{"compound": "Ba₂Cu₂NiF₁₂", "space_group": "#2", "method": "r²SCAN+U", "phonon free energy at 50 K [meV/atom]": 48, "phonon free energy at 100 K [meV/atom]": 46, "phonon free energy at 200 K [meV/atom]": 33, "phonon free energy at 298 K [meV/atom]": 11, "phonon free energy at 600 K [meV/atom]": -96, "phonon free energy at 1000 K [meV/atom]": -295}
{"compound": "Co₅B₁₆", "space_group": "#51", "method": "DFT (r2SCAN)", "phonon free energy at 50 K [meV/atom]": 101, "phonon free energy at 100 K [meV/atom]": 101, "phonon free energy at 200 K [meV/atom]": 97, "phonon free energy at 298 K [meV/atom]": 89, "phonon free energy at 600 K [meV/atom]": 34, "phonon free energy at 1000 K [meV/atom]": -89}
{"compound": "defect chalcopyrite CdGa₂Te₄", "space_group": "#82", "method": "r²SCAN+rVV10", "phonon free energy at 50 K [meV/atom]": 21, "phonon free energy at 100 K [meV/atom]": 14, "phonon free energy at 200 K [meV/atom]": -14, "phonon free energy at 298 K [meV/atom]": -53, "phonon free energy at 600 K [meV/atom]": -218, "phonon free energy at 1000 K [meV/atom]": -495}
{"compound": "BaMo₂(P₂O₇)₂", "space_group": "#15", "method": "r²SCAN+U", "phonon free energy at 50 K [meV/atom]": 92, "phonon free energy at 100 K [meV/atom]": 90, "phonon free energy at 200 K [meV/atom]": 82, "phonon free energy at 298 K [meV/atom]": 67, "phonon free energy at 600 K [meV/atom]": -9, "phonon free energy at 1000 K [meV/atom]": -162}
{"compound": "Ca₃YTi₄O₁₂", "space_group": "#6", "method": "r²SCAN+U", "phonon free energy at 50 K [meV/atom]": 62, "phonon free energy at 100 K [meV/atom]": 61, "phonon free energy at 200 K [meV/atom]": 54, "phonon free energy at 298 K [meV/atom]": 38, "phonon free energy at 600 K [meV/atom]": -46, "phonon free energy at 1000 K [meV/atom]": -213}
{"compound": "Lu2Mn2O7", "space_group": "Fd-3m", "method": "r²SCAN+U", "phonon free energy at 50 K [meV/atom]": 70, "phonon free energy at 100 K [meV/atom]": 69, "phonon free energy at 200 K [meV/atom]": 60, "phonon free energy at 298 K [meV/atom]": 45, "phonon free energy at 600 K [meV/atom]": -37, "phonon free energy at 1000 K [meV/atom]": -201}
{"compound": "ScCrO4", "space_group": "Fddd", "method": "r²SCAN+U", "phonon free energy at 50 K [meV/atom]": 71, "phonon free energy at 100 K [meV/atom]": 70, "phonon free energy at 200 K [meV/atom]": 61, "phonon free energy at 298 K [meV/atom]": 45, "phonon free energy at 600 K [meV/atom]": -39, "phonon free energy at 1000 K [meV/atom]": -206}
{"compound": "BaPtO₃", "space_group": "#186", "method": "DFT (r2SCAN)", "phonon free energy at 50 K [meV/atom]": 59, "phonon free energy at 100 K [meV/atom]": 56, "phonon free energy at 200 K [meV/atom]": 42, "phonon free energy at 298 K [meV/atom]": 21, "phonon free energy at 600 K [meV/atom]": -81, "phonon free energy at 1000 K [meV/atom]": -272}